AlFeSc [Imma] was studied in DFT-PBEsol, where its volume equals 15.3 Å³ per atom.